Simulation summary

Compound, Method, Remark, Reaction energy for dissociation at 0 K [eV]
the gas-phase dissociation WOI2⁻ → WI2 + O⁻, ωB97M-V//ωB97X-D3(BJ), not checked against measurements, 8.25
Fe(CO)4⁺ formation from gaseous FeH(CO)4⁺ by neutral loss of H, ωB97M-V//ωB97X-D3(BJ), not checked against measurements; far from the other functionals; a ground state's spin is unsure, 1.85